Computed values

- bilayer of GaSe-type Ga2SSe (S-Ga-Ga-Se from the bottom) on PtSe2 in AbC BaaB stacking, stacking listed bottom to top, anions in uppercase, layers strained to a common in-plane lattice constant: rev-vdW-DF2 (remark: not checked against measurements) electrostatic potential step (vacuum above minus below) 312.9 mV, interlayer shear mode of rigid layers 15.5 cm-1, interlayer breathing mode of rigid layers 25.9 cm-1
- GaSe-supported HfSSe layer (Se-Hf-S bottom to top) in AbbA BaC registry, stacking listed bottom to top, anions in uppercase, layers strained to a common in-plane lattice constant: HSE06-D3(BJ) on r2SCAN+rVV10 geometries (remark: not checked against measurements) electrostatic potential step (vacuum above minus below) 69.7 mV
- AbbA BaC-stacked antiparallel heterobilayer of CdCl2 on GaSe, stacking listed bottom to top, anions in uppercase, layers strained to a common in-plane lattice constant: HSE06-D3(BJ) on r2SCAN+rVV10 geometries (remark: not checked against measurements) electrostatic potential step (vacuum above minus below) 50.2 mV